Calculated properties

Task: estimate the r2SCAN + SOC result for FeIrB in Fdd2.
Answer: m_L(Fe) with spins along the a direction 0.074 Bohr magnetons, μ_orb of Fe (spins ∥ b) 0.065 Bohr magnetons and μ_orb of Ir (spins ∥ b) 0.025 Bohr magnetons

Q: What does r2SCAN + SOC give for Cr2SnGeO8 in C2/m?
A: The μ_orb of Cr (spins ∥ b) is -0.037 Bohr magnetons.

Q: What does r2SCAN + SOC give for Ni7Rh2Cu in P-1?
A: The orbital magnetic moment of rhodium with spins along [1 −0.13 −0.19] is 0.046 Bohr magnetons, the orbital magnetic moment of copper with spins along [1 −0.13 −0.19] is 0.003 Bohr magnetons, the orbital magnetic moment of rhodium with spins along [0.20 1 0.02] is 0.058 Bohr magnetons and the orbital magnetic moment of copper with spins along [0.20 1 0.02] is 0.001 Bohr magnetons.

Q: What does r2SCAN + SOC give for VFeIrPt in Pmmm?
A: The m_L(Ir) with spins along the a direction is 0.072 Bohr magnetons and the m_L(Pt) with spins along the a direction is 0.028 Bohr magnetons.

Q: What does r2SCAN + SOC give for FePd4Au5 in C2/m?
A: The orbital magnetic moment of iron with spins along [1 0 −0.09] is 0.052 Bohr magnetons and the μ_orb of Fe (spins ∥ b) is 0.036 Bohr magnetons.

Task: estimate the r2SCAN + SOC result for MgZn2MnS4 in I-42m.
Answer: m_L(Mn) with spins along the a direction 0.005 Bohr magnetons and orbital magnetic moment of manganese with spins along [0 1 0.56] 0.004 Bohr magnetons

Q: What does r2SCAN + SOC give for TiMnCu4Al2 in P4/mmm?
A: The manganese orbital moment m_orb for S ∥ c is 0.008 Bohr magnetons and the m_L(Mn) with spins along the a direction is 0.006 Bohr magnetons.

Task: estimate the r2SCAN + SOC result for hexagonal BaVSe3 in P63/mmc.
Answer: selenium orbital moment m_orb for S ∥ c 0.019 Bohr magnetons and m_L(Se) with spins along the a direction 0.018 Bohr magnetons

Task: estimate the r2SCAN + SOC result for ScCr4Al8 in I4/mmm.
Answer: chromium orbital moment m_orb for S ∥ c -0.004 Bohr magnetons and m_L(Cr) with spins along the a direction -0.007 Bohr magnetons

Task: estimate the r2SCAN + SOC result for CdI2-type VI2.
Answer: orbital magnetic moment of vanadium with spins along [0.50 1 −0.71] 0.019 Bohr magnetons, orbital magnetic moment of iodine with spins along [0.50 1 −0.71] 0.007 Bohr magnetons and m_L(I) with spins along the a direction 0.006 Bohr magnetons

Task: estimate the r2SCAN + SOC result for V2Pd9Pt in P4/mmm.
Answer: vanadium orbital moment m_orb for S ∥ c -0.009 Bohr magnetons and m_L(V) with spins along the a direction -0.002 Bohr magnetons

Task: estimate the r2SCAN + SOC result for NiTi2S4 in C2/m.
Answer: Ni orbital moment for magnetization along [2 0 −1] 0.054 Bohr magnetons and Ti orbital moment for magnetization along [2 0 −1] -0.005 Bohr magnetons

Task: estimate the r2SCAN + SOC result for NiIr4 in R-3m.
Answer: m_L(Ni) with spins along the a direction 0.024 Bohr magnetons

Task: estimate the r2SCAN + SOC result for Ba2Mn2O5 in Pbam.
Answer: μ_orb of Mn (spins ∥ b) -0.011 Bohr magnetons and m_L(Mn) with spins along the a direction -0.009 Bohr magnetons

Task: estimate the r2SCAN + SOC result for Co2FeSi in P4/mmm.
Answer: cobalt orbital moment m_orb for S ∥ c 0.040 Bohr magnetons, iron orbital moment m_orb for S ∥ c 0.051 Bohr magnetons, m_L(Co) with spins along the a direction 0.040 Bohr magnetons and m_L(Fe) with spins along the a direction 0.047 Bohr magnetons

Q: What does r2SCAN + SOC give for FeCo5In4 in P4/mmm?
A: The iron orbital moment m_orb for S ∥ c is 0.050 Bohr magnetons and the m_L(Fe) with spins along the a direction is 0.050 Bohr magnetons.

Q: What does r2SCAN + SOC give for V2Ni3Ga in Cmmm?
A: The μ_orb of V (spins ∥ b) is -0.001 Bohr magnetons and the vanadium orbital moment m_orb for S ∥ c is -0.004 Bohr magnetons.

Q: What does r2SCAN + SOC give for FeNi2Zn in P4/mmm?
A: The iron orbital moment m_orb for S ∥ c is 0.057 Bohr magnetons and the m_L(Fe) with spins along the a direction is 0.048 Bohr magnetons.

Task: estimate the r2SCAN + SOC result for MnNi5Te in P4/mmm.
Answer: manganese orbital moment m_orb for S ∥ c 0.013 Bohr magnetons and m_L(Mn) with spins along the a direction 0.010 Bohr magnetons

Task: estimate the r2SCAN + SOC result for CaFeNiGe2 in I-4m2.
Answer: iron orbital moment m_orb for S ∥ c 0.045 Bohr magnetons, germanium orbital moment m_orb for S ∥ c -0.003 Bohr magnetons, m_L(Fe) with spins along the a direction 0.067 Bohr magnetons and m_L(Ge) with spins along the a direction 0.001 Bohr magnetons

Task: estimate the r2SCAN + SOC result for FeZr3F15 in R-3c.
Answer: iron orbital moment m_orb for S ∥ c 0.011 Bohr magnetons and m_L(Fe) with spins along the a direction 0.011 Bohr magnetons

Q: What does r2SCAN + SOC give for CdMnO3 in R-3?
A: The manganese orbital moment m_orb for S ∥ c is -0.015 Bohr magnetons, the oxygen orbital moment m_orb for S ∥ c is 0.002 Bohr magnetons, the m_L(Mn) with spins along the a direction is -0.015 Bohr magnetons and the m_L(O) with spins along the a direction is 0.002 Bohr magnetons.

Task: estimate the r2SCAN + SOC result for SrMnIrSi2 in I-4m2.
Answer: manganese orbital moment m_orb for S ∥ c 0.052 Bohr magnetons, iridium orbital moment m_orb for S ∥ c 0.066 Bohr magnetons, m_L(Mn) with spins along the a direction 0.058 Bohr magnetons and m_L(Ir) with spins along the a direction 0.018 Bohr magnetons

Q: What does r2SCAN + SOC give for Ba2InOsO6 in Fm-3m?
A: The osmium orbital moment m_orb for S ∥ c is -0.101 Bohr magnetons, the oxygen orbital moment m_orb for S ∥ c is 0.009 Bohr magnetons, the Os orbital moment for magnetization along [110] is -0.101 Bohr magnetons and the O orbital moment for magnetization along [110] is 0.009 Bohr magnetons.